Calculations on the reaction [C4H9S]* + RuCp2 → C5H5* + [C4H9S]Ru(C5H5) (RuCp2 = bis(cyclopentadienyl)ruthenium) at a full inhibitor layer of butanethiol (bound by BuSH → C4H9S* + ½ H2; 5.6 per nm²) on clean TiN(100) (1.78 nm² cell, gas at 10 Pa) with transition-state theory on optB88-vdW//r²SCAN+rVV10 (remark: not checked against measurements; from a constrained structure, not a true saddle; the reference layer relaxed to a lower form; with estimated vibrations) yield a log k (base 10, k in s⁻¹) for the surface reaction from the adsorbed state at 250 °C of -54.9. Calculations on the decomposition of HCHO* into HCO* and H* over Ni/Si-terminated NiSi(010) (lattice constants ordered b < a < c) with harmonic transition-state theory on r²SCAN+rVV10//rev-vdW-DF2 (remark: the same calculation in rev-vdW-DF2 missed its lab check on barriers) yield a lg(k$_{fwd}$/s⁻¹) at 200 °C of 4.3, a lg(k$_{fwd}$/s⁻¹) at 300 °C of 5.8, a lg(k$_{fwd}$/s⁻¹) at 400 °C of 6.8, a log10 of the reverse rate constant in s⁻¹ at 300 °C, per site at unit coverages of 7.2 and a log10 of the reaction probability per incident gas molecule at 300 °C of 0.0. Calculations on gaseous AlMe3(NHMe2)⁺ (doublet, cation of: (dimethylamine)trimethylaluminium) with ωB97X-D3(BJ) yield a largest carbon–aluminum–nitrogen bond angle of 110 degrees. With transition-state theory on RPBE//r²SCAN+rVV10, we obtain for the etch step *CoF + *F → CoF2(g) (the Co is an adatom, and takes F from the terrace) on Co(0001) + 4.8 F nm⁻² (terrace) (0.84 nm² cell) (remark: not checked against measurements; the products lie above the transition state) a log10 of the rate constant in reciprocal seconds for surmounting the barrier from the start of the path, at 25 °C of 9.2, a log10 of the rate constant in reciprocal seconds for surmounting the barrier from the start of the path, at 250 °C of 10.9 and a log10 of the rate constant in reciprocal seconds for surmounting the barrier from the start of the path, at 600 °C of 11.9.